{"compound": "AlGa₂N₂Sb", "space_group": "P6₃mc, no. 186", "system": "under 0.5 GPa", "method": "vdW-DF-cx", "remark": "doubtful", "density of states within about 0.4 eV of the Fermi level [states/eV per atom]": 0.194}
{"compound": "DySnO", "space_group": "P4/nmm", "method": "MACE-MPA-0 (machine-learned potential)", "remark": "not the ground state", "volume [Å³ per atom]": 20.9}
{"compound": "Bi₂SnAgTe₄", "space_group": "P2/m, no. 10", "system": "under 4 GPa", "method": "DFT-r2SCAN", "longest distance from Bi to its first shell of neighbours [Å]": 3.167, "change in volume [%]": -6.759}
{"compound": "Lu₂PBi", "space_group": "P4/nmm, no. 129", "method": "DFT-HSE06", "remark": "doubtful: the cell is unstable against strain in DFT", "elastic constant C11 [GPa]": -358.8, "elastic constant C12 [GPa]": 481.6, "elastic constant C13 [GPa]": 31.82, "elastic constant C33 [GPa]": 86.53, "elastic constant C44 [GPa]": 6.15}
{"compound": "VS₂H", "space_group": "R3m, no. 160", "system": "uniaxially strained by +2% along [11̄00]", "method": "r2SCAN+D3(BJ)", "volume [Å³ per atom]": 13.2}
{"compound": "AgLaOSe", "space_group": "P4/nmm, no. 129", "method": "HLE17", "hole mass (harmonic mean over directions) [m_e]": 0.604}
{"compound": "CdTe", "space_group": "P42/mnm", "method": "DFT-PBEsol", "mean electron mass [electron masses]": 0.07, "experiment": "CdTe (zincblende, F-43m): electron mass = 0.11 m_e (300 K)"}
{"compound": "Hf5PbSe8", "space_group": "C2/m", "method": "r2SCAN+rVV10", "shortest distance from Se to its first shell of neighbours [Å]": 2.622, "longest distance from Se to its first shell of neighbours [Å]": 3.099}